First-principles data

[DFT-r2SCAN] intermetallic ScCo2Ga in Cmcm, using the ScPt2Ga cell parameters: net spin moment = 0.55 Bohr magnetons per atom [lab value: unstrained ScCo2Ga (Fm-3m): saturation moment per atom 0.125 μB (at 4.2 or 5 K)]
[optB86b-vdW] intermetallic Sc5NiAg4 in P4/mmm (remark: doubtful: it includes the strain energy of another functional's geometry): formation energy = -0.34 eV atom⁻¹
[DFT-r2SCAN] CrTe in I-4m2 (remark: not the ground state): net spin moment = 0.00 Bohr magnetons per atom [lab value: CrTe (P63/mmc): saturation moment per atom 1.25 μB (0 K)]
[PET-OMat-S (machine-learned potential)] In7PAs4Sb2 in R3m, ε_biax = +3% in the (10-10) plane: E_strained − E_unstrained = 14.05 meV per atom, mean in-plane stress (negative in compression) = 2.349 GPa
[DFT-HSE06] scandium fluoride in Pm-3m, ε = -3% along [110], all other strain components zero: calculated bandgap = 8.90 eV
[r2SCAN+D3(BJ)] C4H4TlI3N2 in P-1, at 2 GPa (remark: doubtful): hole effective mass (harmonic mean over directions) = 3.961 m₀
[DFT-HSE06] Rb2Al2Se3S in P1, at 1 gigapascals: lattice constant a = 5.908 angstrom, lattice parameter b = 7.002 angstrom, c-axis lattice parameter = 7.004 angstrom, D_calc = 3.417 g/cm3, mean NN distance = 2.612 angstrom, minimum first-shell distance around Al = 2.243 angstrom
[LAK] Ag2ZnSnS4 in P-42m, P-42m order with 33% unlike pairs (remark: doubtful: it includes the strain energy of another functional's geometry): formation energy = -0.37 eV atom⁻¹
[MACE-MPA-0 (machine-learned potential)] Pu2O2Te in P-3m1: C44 = 57.57 GPa, Poisson's ratio (Voigt–Reuss–Hill average) = 0.291, isotropic aggregate VP = 3.725 km/s, transverse elastic wave velocity in the polycrystal = 2.022 km/s, Debye temperature (elastic) = 247.5 K
[LAK] rubidium calcium bromide (Rb2CaBr4) in I4/mmm: formation energy = -2.26 eV atom⁻¹
[PBEsol+SOC] intermetallic Ru2Co2Cu in I4mm: calculated bandgap = 0.00 eV
[DFT-HSE06] rubidium strontium tin sulfide (Rb2SrSn2S4) in C2/m: calculated bandgap = 1.35 eV
[DFT-PBEsol] intermetallic Sc8VCu2 in C2/m: average volume per atom = 20.2 Å^3/atom
[DFT-HSE06] Ba4Ca2SnGeTe8 in C2/m, applied [001]–[010] shear of +4.5%: calculated bandgap = 2.02 eV
[DFT-PBEsol] scandium cobalt carbide (ScCoC2) in P4/nmm: DOS near EF (about ±0.2 eV) = 0.174 states/eV per atom
[revTPSS] intermetallic TaPd6Al in P4/mmm, ε_[001] = +2%, uniaxial: DOS near EF (about ±0.2 eV) = 0.130 states/eV per atom